Crystal; Space group; Case; Functional; Result
Ba4P2S; I41/amd; neutral Ba vacancy, 28-atom cell; DD-r2SCANH; net spin moment of the cell 2 μB
Zr5Pb3Te; P63/mcm, no. 193; neutral Zr-site vacancy (V(Zr)) (8-fold site), 36-atom host supercell; DFT-r2SCAN; "mean outward shift of the defect site's first shell of neighbours -0.084 Å; largest shift of a host atom 0.111 Å"
Sr2MgSb2(010); Cmc21, no. 36; 8.8 Å thick layer; DFT-PBEsol; ionization energy 3.19 eV
HgZn3S4; Pmn21; -; DFT-HSE06; "calculated widest gap near the Fermi level 2.446 eV; calculated gap between filled and empty levels 2.446 eV"
ε-InSe; P-6m2, no. 187; substitutional Bi on the Se site (Bi(Se)) (site 1 of 2), 1/16 substitution; r2SCAN+D3(BJ); substitution energy 2.27 eV
Ti2SnPtS8; P3m1, no. 156; neutral Ti-site vacancy (V(Ti)) (site 1 of 2), supercell size: 36 atoms, reference: pure elements; r2SCAN+rVV10; defect formation energy 8.47 eV
WMoSSe3; P2/m, no. 10; substitutional Bi on the Se site (Bi(Se)) (site 3 of 3), 1/12 substitution; HSE06+D3(BJ); "calculated widest gap near the Fermi level 0.902 eV; calculated gap between filled and empty levels 0.000 eV"
LN-type ZnTiO3; -; substitutional C on the Zn site (C(Zn)), 1/8 substitution; DFT-r2SCAN; "lattice constant a 5.062 Å; lattice constant c 13.86 Å; mean distance from the doped site to its 6 nearest neighbours 2.100 Å; change in volume per atom -0.424 %"